Simulation summary

When the etch step (*Si)SiF3 + HF(g) + H2O(g) → *SiH + H2O(g) + SiF4(g) (HF breaking the last Si-Si back bond, with H2O as the proton's relay; once the site has reacted with 2 HF) on Si(100)-(2×1):H with one H on each dimer atom (surface unit cell of 1.18 nm²) is calculated with r2SCAN+rVV10, the length of the new Si-H bond in the product is 1.48 Å. When the etch step (*Ge)(*GeH)(*Si)SiH + H(g) → (*Ge)(*GeH)SiH2 + *Si• (H• breaking the Si-Si back bond) on Si<sub>0.5</sub>Ge<sub>0.5</sub>(100)-2×1 with one H saturating the dangling bond of each dimer atom (at a site with one Si that starts bonded to H at 1.49, Si at 2.36, Ge at 2.40 and Ge at 2.45 Å, whose 2.36 Å bond breaks, 1.22 nm² cell) is calculated with r2SCAN+rVV10 (remark: one random arrangement of the alloy), the length of the new Si-H bond in the product is 1.50 Å. When the etch step (*CH2)(*O)2SiF + H(g) → (*O)2SiHF + *CH2• (H• breaking the Si-C back bond, from the Si side; CH2 in place of one of the site's O neighbours) on α-cristobalite SiO<sub>2</sub>(101) with 4.9 single Si-OH groups per nm² (surface unit cell of 1.63 nm²) is calculated with r2SCAN+rVV10, the length of the new Si-H bond in the product is 1.45 Å.